DFT results

Formula & Space group & System & Theory & Remark & Mass-weighted displacement ΔQ between the charge states (+4/+3) [amu^½ Å] & Largest displacement of an atom between the charge states (+4/+3) [Å] \\
\hline
ordered Hf₀.₅Zr₀.₅O₂ & No. 7 & C at the O position (CO), initially on an O site coordinated by 2 Hf + 2 Zr (mean bond 2.19 Å), after trapping an electron on an O site with 2 Hf + 2 Zr (mean bond 2.19 Å), magnetic moment 0 μB for q = +4 and 1 μB for q = +3, q = +3 in its metastable geometry & DFT (r2SCAN) & it has rearranged away from the named sites & 4.62 & 0.30 \\